First-principles data

With PBEsol, we obtain for monoclinic CuAlW2O8 [C2/c] a formation energy of -2.14 eV/atom. With MS1, we obtain for tetragonal Ti2MoCu [P4/mmm] a formation energy of -0.15 eV/atom.